MgSe₃Y₂ (1 1 0) in I4/mmm, 11.2 Å slab
functional: mBEEF
remark: doubtful: it includes the strain energy of another functional's geometry
specific surface energy: 0.40 J/m2